At the rev-vdW-DF2//r2SCAN+rVV10 level, the reaction C3H4F3S* → C3H4F3* + S* at a full inhibitor layer of CF3C2H4SH (bound by CF3C2H4SH → C3H4SF3* + ½ H2; 5.7 per nm²) on bare Ru(0001) (1.57 nm² cell) (remark: r2SCAN+rVV10 missed its lab check on layers' densities and losses; the products may lie far above their lowest places) shows a reaction energy to the adsorbed products of 0.36 eV.
At the HSE06-D3(BJ)//r2SCAN+rVV10 level, the reaction [C5H7O2]* + HfCpCl3 → Cl* + [C5H7O2]Hf(C5H5)Cl2* (HfCpCl3 = trichloro(cyclopentadienyl)hafnium) at a full inhibitor layer of acetylacetone (enol) (bound by Hacac + OH* → C5H7O2* + H2O; 3.3 per nm²) on amorphous HfO<sub>2</sub> surface bearing 6.7 OH groups per nm² (1.19 nm² surface unit cell) (remark: not checked against measurements; in the adsorbed product the ligand only bridges to the surface; one patch of a glass that a learned potential made) shows a ΔE, separated reactants → adsorbed products of -0.33 eV.
According to rev-vdW-DF2//r2SCAN+rVV10, the reaction O-H* + HfCp(NMe2)3 → O-Hf(C5H5)(NMe2)2* + HNMe2 (HfCp(NMe2)3 = (cyclopentadienyl)tris(dimethylamido)hafnium) on Si(100)-2×1 fully covered by H–Si–Si–OH dimers with the same orientation along the row (1.18 nm² surface unit cell) (remark: not checked against measurements) has a ΔE, separated reactants → adsorbed products of -1.65 eV, a reaction energy between isolated reactants and isolated products of -1.23 eV, a reaction energy from the separated reactants to the separated products, with the surface annealed of -1.49 eV and an energy of desorption of the volatile product of 0.42 eV.
At the rev-vdW-DF2//r2SCAN+rVV10 level, the reaction C4H7O2* + H2 → nPrCOOH + H* at a full inhibitor layer of butanoic acid (bound by nPrCOOH + OH* → C4H7O2* + H2O; 3.4 per nm²) on amorphous SiO<sub>2</sub> surface bearing 4.1 OH groups per nm² (1.45 nm² surface unit cell) (remark: r2SCAN+rVV10 missed its lab check on layers' densities and losses; one patch of a glass that a learned potential made; the slab has a lower form) shows a ΔE, separated reactants → adsorbed products of 0.55 eV, a reaction energy between isolated reactants and isolated products of 1.31 eV and an energy of desorption of the volatile product of 0.76 eV.